Simulation summary

Compound	Symmetry	Method	Remark	Result
monoclinic Bi3La6Sb2Te	C2/m, No. 12	r2SCAN+rVV10	-	second-order elastic constant C11 131 GPa; second-order elastic constant C12 17.0 GPa; second-order elastic constant C13 20.9 GPa; second-order elastic constant C22 97.3 GPa; second-order elastic constant C23 54.9 GPa; second-order elastic constant C33 92.1 GPa
TiTa2NbC4	P2/m	DFT (r2SCAN)	-	second-order elastic constant C46 35.4 GPa
rhombohedral AlZn3Pd3	R-3m, No. 166	DFT (r2SCAN)	-	second-order elastic constant C11 223 GPa; second-order elastic constant C12 107 GPa; second-order elastic constant C13 83.9 GPa; second-order elastic constant C33 231 GPa; second-order elastic constant C44 33.5 GPa; second-order elastic constant C14 29.6 GPa
trigonal WCrLaO6	P-31c, No. 163	r2SCAN+U	-	second-order elastic constant C11 262 GPa; second-order elastic constant C12 131 GPa; second-order elastic constant C13 102 GPa; second-order elastic constant C33 176 GPa; second-order elastic constant C44 54.0 GPa; second-order elastic constant C15 23.2 GPa
hexagonal SnCuSm3S7	P6_3, No. 173	DFT (r2SCAN)	-	second-order elastic constant C11 114 GPa; second-order elastic constant C12 37.9 GPa; second-order elastic constant C13 50.1 GPa; second-order elastic constant C33 63.2 GPa; second-order elastic constant C44 33.0 GPa
CaC	C2/m	r2SCAN+rVV10	-	second-order elastic constant C46 -1.8 GPa
monoclinic AuPt2PdBa8	P2/m, No. 10	DFT (r2SCAN)	-	second-order elastic constant C44 10.9 GPa; second-order elastic constant C55 13.3 GPa; second-order elastic constant C66 10.0 GPa; second-order elastic constant C15 0.4 GPa; second-order elastic constant C25 0.9 GPa; second-order elastic constant C35 0.7 GPa
Y4Ni2GaGe4	C2/m	DFT (r2SCAN)	-	second-order elastic constant C46 6.9 GPa
AgSeF5	Cc	DFT (r2SCAN)	-	second-order elastic constant C44 4.2 GPa; second-order elastic constant C55 9.5 GPa; second-order elastic constant C66 4.5 GPa; second-order elastic constant C15 7.8 GPa; second-order elastic constant C25 -0.2 GPa; second-order elastic constant C35 1.9 GPa
monoclinic TcSr2LiN4	P2_1/m, No. 11	DFT (r2SCAN)	-	second-order elastic constant C11 183 GPa; second-order elastic constant C12 42.3 GPa; second-order elastic constant C13 57.4 GPa; second-order elastic constant C22 162 GPa; second-order elastic constant C23 36.9 GPa; second-order elastic constant C33 129 GPa
monoclinic Ta6O	C2/m, No. 12	DFT (r2SCAN)	-	second-order elastic constant C44 91.1 GPa; second-order elastic constant C55 84.0 GPa; second-order elastic constant C66 92.2 GPa; second-order elastic constant C15 -13.4 GPa; second-order elastic constant C25 -8.5 GPa; second-order elastic constant C35 -10.7 GPa
hexagonal Ca2Sr3Sb3	P6_3/mcm, No. 193	r2SCAN+rVV10	-	second-order elastic constant C11 89.3 GPa; second-order elastic constant C12 27.6 GPa; second-order elastic constant C13 12.9 GPa; second-order elastic constant C33 58.6 GPa; second-order elastic constant C44 20.8 GPa
monoclinic SnZnSr2N	P2_1/m, No. 11	r2SCAN+rVV10	-	second-order elastic constant C46 1.1 GPa
Mg3Pd2Ga4	C2/m	DFT (r2SCAN)	-	second-order elastic constant C44 53.4 GPa; second-order elastic constant C55 51.5 GPa; second-order elastic constant C66 29.3 GPa; second-order elastic constant C15 12.6 GPa; second-order elastic constant C25 9.7 GPa; second-order elastic constant C35 -15.6 GPa
trigonal Pd2AgSe3	P-3m1, No. 164	DFT (r2SCAN)	-	second-order elastic constant C11 102 GPa; second-order elastic constant C12 44.7 GPa; second-order elastic constant C13 49.9 GPa; second-order elastic constant C33 70.8 GPa; second-order elastic constant C44 17.9 GPa; second-order elastic constant C14 10.2 GPa
Ag2In5	I4/mmm	DFT (r2SCAN)	elastically unstable	second-order elastic constant C11 49.4 GPa; second-order elastic constant C12 50.3 GPa; second-order elastic constant C13 49.6 GPa; second-order elastic constant C33 49.3 GPa; second-order elastic constant C44 -3.3 GPa; second-order elastic constant C66 8.5 GPa